First-principles data

According to r²SCAN, LaYbZn2 (Fm-3m) has a number of 4f electrons per ytterbium atom in filled states of 13.8, an ytterbium 4f band centre (filled states only, Fermi level at zero) of -0.37 eV, a number of 3d electrons per zinc atom in filled states of 9.9 and a zinc 3d band centre (filled states only, Fermi level at zero) of -7.26 eV. According to r²SCAN+rVV10, triclinic C24H32CdN4O14S2 (P-1, triclinic) has a number of 2p electrons per nitrogen atom in filled states of 3.9, an occupied N 2p band centre relative to the VBM of -4.79 eV, a number of 1s electrons per hydrogen atom in filled states of 0.5, an occupied H 1s band centre relative to the VBM of -6.24 eV, a number of 4d electrons per cadmium atom in filled states of 10 and an occupied Cd 4d band centre relative to the VBM of -6.21 eV. According to r²SCAN+U, CrHfNbO6 (P42nm) has a number of 3d electrons per chromium atom in filled states of 4.0, an occupied Cr 3d band centre relative to the VBM of -2.07 eV, a number of 5d electrons per hafnium atom in filled states of 1.6, an occupied Hf 5d band centre relative to the VBM of -4.03 eV, a number of 4d electrons per niobium atom in filled states of 2.5 and an occupied Nb 4d band centre relative to the VBM of -4.50 eV. At the r²SCAN level, tetragonal TaZnGa2 (I-4m2, tetragonal) shows a number of 5d electrons per tantalum atom in filled states of 4.4, a tantalum 5d band centre (filled states only, Fermi level at zero) of -2.19 eV, a number of 3d electrons per zinc atom in filled states of 9.9, a zinc 3d band centre (filled states only, Fermi level at zero) of -7.35 eV, a number of 4s electrons per gallium atom in filled states of 1.2 and a gallium 4s band centre (filled states only, Fermi level at zero) of -6.58 eV. At the r²SCAN level, FeCo2 (I4/mmm) shows a number of 3d electrons per iron atom in filled states of 6.7, an iron 3d band centre (filled states only, Fermi level at zero) of -2.83 eV, a number of 3d electrons per cobalt atom in filled states of 7.8 and a cobalt 3d band centre (filled states only, Fermi level at zero) of -2.72 eV. At the r²SCAN+rVV10 level, rhombohedral Tl3CeY3Se8 (R-3m, rhombohedral) shows a number of 6s electrons per thallium atom in filled states of 1.9, an occupied Tl 6s band centre relative to the VBM of -4.61 eV, a number of 6p electrons per thallium atom in filled states of 0.9, a number of 5d electrons per cerium atom in filled states of 2.1, a number of 4f electrons per cerium atom in filled states of 1.0 and an occupied Ce 4f band centre relative to the VBM of -1.34 eV. According to r²SCAN, Mg2Ag8Al (Immm) has a number of 4d electrons per silver atom in filled states of 9.9, a silver 4d band centre (filled states only, Fermi level at zero) of -5.15 eV, a number of 3p electrons per aluminum atom in filled states of 2.9 and an aluminum 3p band centre (filled states only, Fermi level at zero) of -3.13 eV. According to r²SCAN, hexagonal Ti5AgGa3 (P63/mcm, hexagonal) has a number of 4p electrons per gallium atom in filled states of 2.7 and a gallium 4p band centre (filled states only, Fermi level at zero) of -2.42 eV. According to r²SCAN, hexagonal Pd5AuIn3 (P63/mcm, hexagonal) has a number of 5p electrons per indium atom in filled states of 2.0 and an indium 5p band centre (filled states only, Fermi level at zero) of -3.55 eV. At the r²SCAN+rVV10 level, triclinic C16H14N2S3 (P-1, triclinic) shows a number of 3p electrons per sulfur atom in filled states of 3.9 and an occupied S 3p band centre relative to the VBM of -3.01 eV. At the r²SCAN+U level, CrV6Sb3O24 (R3) shows a number of 3d electrons per chromium atom in filled states of 4.0, an occupied Cr 3d band centre relative to the VBM of -2.15 eV, a number of 3d electrons per vanadium atom in filled states of 2.9, an occupied V 3d band centre relative to the VBM of -3.83 eV, a number of 5s electrons per antimony atom in filled states of 0.6 and an occupied Sb 5s band centre relative to the VBM of -8.68 eV. At the r²SCAN level, monoclinic Pu6P5Cl (C2/m, monoclinic) shows a number of 3p electrons per chlorine atom in filled states of 5.1 and a chlorine 3p band centre (filled states only, Fermi level at zero) of -6.77 eV.